Within rev-vdW-DF2//PBE0-D3(BJ), the gas-phase reaction Ti(CH3CH(CH3)O)4 → TiH(CH3CH(CH3)O)3 + CH3C(CH3)O (remark: not checked against measurements) is found to have a Δ_rH(298 K) of 190.8 kJ/mol.
the gas-phase reaction B(OtBu)3 + H2O → B(OH)(OtBu)2 + tBuOH was studied in PBE0-D3(BJ) (remark: not checked against measurements), where its ΔH_rxn at 298 K equals -1.6 kJ/mol and its ΔS_rxn at 298 K and 1 bar equals 43 J/(mol K).
the gas-phase protolysis AlH(CH3)2 + CH3OH → Al(CH3O)(CH3)2 + H2 was studied in PW6B95-D3(BJ)//ωB97X-D3(BJ), where its Δ_rH(298 K) equals -132.5 kJ/mol.
Within ωB97M(2)//PBE0-D3(BJ), the gas-phase reaction CH3CH(CH3)NCHCH3 → CH3CHNCHCH3 + CH3 (remark: not checked against measurements) is found to have a Δ_rH(298 K) of 329.4 kJ/mol.
Within r²SCAN-D4//PBE0-D3(BJ), the gas-phase reaction Ti(C5Me5)(OMe)3 + H2 → TiH(OMe)3 + C5Me5H (remark: not checked against measurements) is found to have a ΔH_rxn at 298 K of 152.4 kJ/mol.
Within PBE0-D3(BJ), the gas-phase reaction SiH2(NHtBu)2 + HF → SiHF(NHtBu)2 + H2 is found to have a ΔH_rxn at 298 K of -139.2 kJ/mol and a ΔS_rxn at 298 K and 1 bar of -22 J/(mol K).
Within ωB97M-V//PBE0-D3(BJ), the gas-phase reaction AsH2(OEt) → AsH + EtOH (remark: not checked against measurements) is found to have a ΔH_rxn at 298 K of 133.7 kJ/mol, a free energy change ΔG for the reaction at 298 K, 1 bar of 88 kJ/mol, a free energy change ΔG for the reaction at 500 K, 1 bar of 57 kJ/mol and a free energy change ΔG for the reaction at 700 K, 1 bar of 26 kJ/mol.
Within ωB97M-V//PBE0-D3(BJ), the gas-phase reaction CH3CHCHN(CH3)CH3 → CH3CHCHNCH3 + CH3 is found to have a Δ_rH(298 K) of 276.1 kJ/mol.
Within CCSD(T)//ωB97X-D3(BJ), gas-phase silyl group transfer between TiBr4 and SiH4 producing Ti(SiH3)Br3 and HBr (remark: not checked against measurements) is found to have a Δ_rH(298 K) of 160.8 kJ/mol.
the gas-phase reaction SiCl3OCH3 → SiCl3O + CH3 was studied in RPBE//PBE0-D3(BJ) (remark: not checked against measurements), where its Δ_rH(298 K) equals 358.5 kJ/mol.
Within ωB97M-V//ωB97X-D3(BJ), the gas-phase abstraction Ru(chd)(CO)3 + NH2 → Ru(cyclo[CH2CHCHCHCHCH])(CO)3 + NH3 (chd: 1,3-cyclohexadiene) (remark: this method missed its lab check on transition metals' reaction enthalpies) is found to have a Δ_rH(298 K) of -82.1 kJ/mol, a reaction Gibbs free energy (T = 100 °C, p = 1 bar) of -89.2 kJ/mol, a reaction Gibbs free energy (T = 200 °C, p = 1 bar) of -91.1 kJ/mol, a reaction Gibbs free energy (T = 300 °C, p = 1 bar) of -92.9 kJ/mol and a reaction Gibbs free energy (T = 400 °C, p = 1 bar) of -94.8 kJ/mol.
the gas-phase ligand-exchange reaction GeH4 + Zn(C2H5)2 → GeH3CH2CH3 + ZnH(C2H5) was studied in PW6B95-D3(BJ)//ωB97X-D3(BJ) (remark: not checked against measurements), where its Δ_rH(298 K) equals -9.5 kJ/mol.
the gas-phase reaction SnH3Cl → SnH2 + HCl was studied in ωB97M-V//PBE0-D3(BJ) (remark: not checked against measurements), where its ΔH_rxn at 298 K equals 161.9 kJ/mol, its free energy change ΔG for the reaction at 298 K, 1 bar equals 120 kJ/mol, its free energy change ΔG for the reaction at 500 K, 1 bar equals 92 kJ/mol and its free energy change ΔG for the reaction at 700 K, 1 bar equals 64 kJ/mol.
the insertion channel of the gas-phase SiF2 + GaF3 reaction leading to Ga(SiF3)F2 was studied in PW6B95-D3(BJ)//ωB97X-D3(BJ), where its Δ_rH(298 K) equals -230.4 kJ/mol.
the gas-phase reaction Al(NEt2)3 + NH3 → Al(NH2)(NEt2)2 + HNEt2 was studied in PBE0-D3(BJ) (remark: not checked against measurements), where its ΔH_rxn at 298 K equals -5.8 kJ/mol and its ΔS_rxn at 298 K and 1 bar equals 55 J/(mol K).
the gas-phase reaction SnMe3(OiPr) → SnHMe3 + Me2CO was studied in PBE0-D3(BJ) (remark: not checked against measurements), where its ΔH_rxn at 298 K equals 81.4 kJ/mol and its ΔS_rxn at 298 K and 1 bar equals 167 J/(mol K).
the gas-phase reaction PtCp2 + H2O → PtCp(OH) + CpH was studied in r²SCAN-D4//PBE0-D3(BJ) (remark: not checked against measurements), where its ΔH_rxn at 298 K equals 99.5 kJ/mol.
the gas-phase reaction NbCl5 + HF → NbFCl4 + HCl was studied in r²SCAN-D4//PBE0-D3(BJ) (remark: not checked against measurements), where its ΔH_rxn at 298 K equals -29.7 kJ/mol.
the protolytic elimination of H2 from SiH(CH3)3 + CH3OH to form Si(CH3)3(OCH3) in the gas phase was studied in r²SCAN-D4//ωB97X-D3(BJ), where its Δ_rH(298 K) equals -102.0 kJ/mol.
Within CCSD(T)//PBE0-D3(BJ), the gas-phase reaction Al(iPr-amd)I2 → Al(iPr-amd)I + I (iPr-amd: N,N'-diisopropylacetamidinate) (remark: not checked against measurements) is found to have a Δ_rH(298 K) of 366.8 kJ/mol.
the gas-phase insertion Ti(CH3)Cl3 + SiH2 → Ti(SiH2Cl)(CH3)Cl2 was studied in CCSD(T)//ωB97X-D3(BJ) (remark: the same calculation in ωB97M-V missed its lab check on transition metals' reaction enthalpies), where its Δ_rH(298 K) equals -122.1 kJ/mol.
Within r²SCAN-D4//PBE0-D3(BJ), the gas-phase reaction In(NEtMe)3 → In(NHMe)(NEtMe)2 + C2H4 (remark: not checked against measurements) is found to have a ΔH_rxn at 298 K of 85.0 kJ/mol.
the gas-phase oxidative addition RhCl(CO) + CH3OH → RhH(CH3O)Cl(CO) was studied in ωB97M-V//ωB97X-D3(BJ) (remark: this method missed its lab check on transition metals' reaction enthalpies), where its Δ_rH(298 K) equals -7.1 kJ/mol, its reaction Gibbs free energy (T = 100 °C, p = 1 bar) equals 53.7 kJ/mol, its reaction Gibbs free energy (T = 200 °C, p = 1 bar) equals 69.6 kJ/mol, its reaction Gibbs free energy (T = 300 °C, p = 1 bar) equals 85.3 kJ/mol and its reaction Gibbs free energy (T = 400 °C, p = 1 bar) equals 100.8 kJ/mol.
Within ωB97M-V//ωB97X-D3(BJ), the gas-phase addition MoO2Cl2 + SiH4 → MoH(O)(SiH3O)Cl2 (remark: not checked against measurements) is found to have a Δ_rH(298 K) of -40.7 kJ/mol, a reaction Gibbs free energy (T = 100 °C, p = 1 bar) of 7.5 kJ/mol, a reaction Gibbs free energy (T = 200 °C, p = 1 bar) of 21.1 kJ/mol, a reaction Gibbs free energy (T = 300 °C, p = 1 bar) of 34.7 kJ/mol and a reaction Gibbs free energy (T = 400 °C, p = 1 bar) of 48.1 kJ/mol.